Computed values

Calculations on CsPaBr4 (space group C2/m) with r2SCAN+rVV10 yield a magnitude of m_s(Pa) with SOC of 1.46 μ_B and a total spin magnetic moment with spin-orbit coupling of 1.84 μB per formula unit.

With r2SCAN+rVV10, we obtain for Rb2Np2S5 (space group Cmce) a magnitude of m_s(Np) with SOC of 2.79 μ_B and a total spin magnetic moment with spin-orbit coupling of 5.74 μB per formula unit.

With r2SCAN meta-GGA, we obtain for FeRh3Ir4 (space group C2/m) a magnitude of m_s(Fe) with SOC of 3.27 μ_B.

With r2SCAN meta-GGA, we obtain for CeNbO4I (space group C2/m) a magnitude of m_s(Ce) with SOC of 0.40 μ_B and a total spin magnetic moment with spin-orbit coupling of 0.55 μB per formula unit.

With r2SCAN+rVV10, we obtain for Cs2PaSnTe4 (space group P2/m) a magnitude of m_s(Pa) with SOC of 0.89 μ_B and a total spin magnetic moment with spin-orbit coupling of 0.93 μB per formula unit.

With r2SCAN+rVV10, we obtain for KIn2NpI6 (space group R3) a magnitude of m_s(Np) with SOC of 3.72 μ_B and a total spin magnetic moment with spin-orbit coupling of 3.89 μB per formula unit.

Calculations on Tl3AgMn2Se6 (space group C2/m) with r2SCAN meta-GGA yield a magnitude of m_s(Mn) with SOC of 3.81 μ_B, a magnitude of m_s(Se) with SOC of 0.17 μ_B and a total spin magnetic moment with spin-orbit coupling of 6.59 μB per formula unit.

Calculations on RbNaPuO3 (space group P21/m) with r2SCAN meta-GGA yield a magnitude of m_s(Pu) with SOC of 3.21 μ_B.